HSE06 hybrid DFT run on HfW₂RuO₈ (space group Cmm2) (remark: doubtful: it includes the strain energy of another functional's geometry) finished: E_f = -2.09 eV/atom